Simulation summary

fergusonite gadolinium niobate | r²SCAN | density: 6.85 g/cm³ | energy above competing phases: -113 meV/atom | cohesive energy: 7.05 eV/atom
rock-salt SnSe (Fm-3m) | r²SCAN+rVV10 | density: 6.12 g/cm³ | cohesive energy: 3.50 eV/atom | states at Fermi level: 0.013 per eV per atom; vs measured: SnSe (Pnma): density = 6.18 g/cm³ (theoretical (fully dense) density), cohesive energy = 619 kJ/mol (heats of formation)
Li₂ScHO₂ (P3̄m1) | r²SCAN | density: 2.58 g/cm³ | energy above competing phases: 47 meV/atom | cohesive energy: 4.81 eV/atom
W₂OsIr (Pmm2) | r²SCAN | density: 20.85 g/cm³ | energy above competing phases: 99 meV/atom | cohesive energy: 7.88 eV/atom | states at Fermi level: 0.86 per eV per atom
Y₄Sb₃Te₃ (P4mm) | r²SCAN+rVV10 | density: 6.22 g/cm³ | energy above competing phases: 44 meV/atom | cohesive energy: 4.72 eV/atom | states at Fermi level: 0.24 per eV per atom
CsKPdC2 (P3m1) | r²SCAN | density: 3.72 g/cm³ | energy above competing phases: 27 meV/atom | cohesive energy: 4.20 eV/atom
NaW₂SbO₈ (P1) | r²SCAN+rVV10 | density: 6.71 g/cm³ | energy above competing phases: 42 meV/atom | cohesive energy: 5.76 eV/atom
TlLaSe2 (R-3m) | r²SCAN | density: 6.43 g/cm³ | energy above competing phases: -30 meV/atom | cohesive energy: 4.44 eV/atom
Cr2SiTe4 (Fd-3m) | r²SCAN | density: 5.58 g/cm³ | cohesive energy: 3.17 eV/atom | states at Fermi level: 0.531 per eV per atom
Fe2CoP6 (P2/m) | r²SCAN | density: 5.17 g/cm³ | cohesive energy: 4.27 eV/atom | states at Fermi level: 0.147 per eV per atom
Cs₂ZnSnTe₄ (I4̄2m) | r²SCAN+rVV10 | density: 5.31 g/cm³ | energy above competing phases: -6 meV/atom | cohesive energy: 2.89 eV/atom
TlPuO4 (P21/c) | r²SCAN | density: 8.50 g/cm³ | energy above competing phases: 82 meV/atom | cohesive energy: 4.82 eV/atom